Task: estimate the rev-vdW-DF2 result for the reaction SiH3CH3* → SiH2CH3* + H* on Si-terminated CoSi2(111) precovered with 6.3 CH2CHCH2 per nm² (1.12 nm² cell) (remark: this method missed its lab check on clean surfaces' barriers; the surface itself rearranges; the search may have missed a lower arrangement of the layer; no saddle was found on the path; it binds differently on the clean surface).
Answer: energy of the proposed path's top less that on the clean surface, both relative to the gas 1.70 eV

Task: estimate the RPBE//rev-vdW-DF2 result for SiH4* → SiH3* + H*, Ni/Si-terminated NiSi(111), 1.3 iPr-amd nm⁻² precoverage (1.54 nm² cell, iPr-amd: N,N'-diisopropylacetamidinate) (remark: no saddle was found on the path; the clean surface's cell may differ in width; the clean surface's value is doubtful; it binds differently on the clean surface).
Answer: energy of the proposed path's top less that on the clean surface, both relative to the gas 0.69 eV

Q: What does r²SCAN+rVV10//rev-vdW-DF2 give for the reaction Ni(CH2CHCH2)(Cp)* → Ni(Cp)* + CH2CHCH2* on Ni-terminated δ-Ni2Si(100) (axes b < a < c) precovered with 22.9 Ni per nm² (supercell area of 1.05 nm²) (remark: the same calculation in rev-vdW-DF2 missed its lab check on clean surfaces' barriers; the barrier may be too high, as the path starts above the reactants' lowest state; may include the slab's own magnetism; the program warned about an electronic state; no saddle was found on the path; the clean surface's value is doubtful)?
A: The energy of the proposed path's top less that on the clean surface, both relative to the gas is -0.35 eV.

Q: What does r²SCAN+rVV10//rev-vdW-DF2 give for the elementary step RhF6* → RhF5* + F* on O-covered Rh(111) with 9.9 preadsorbed O atoms per nm² (supercell area of 1.01 nm²) (remark: the same calculation in rev-vdW-DF2 missed its lab check on clean surfaces' barriers; the barrier may be too high, as the path starts above the reactants' lowest state; the energy of spin polarization is rev-vdW-DF2's; the layer rearranges into a higher form than its reference, and a lower one may exist; the search may have missed a lower arrangement of the layer; no saddle was found on the path; the slab's lower magnetic state isn't used; it binds differently on the clean surface)?
A: The energy of the proposed path's top less that on the clean surface, both relative to the gas is 2.78 eV.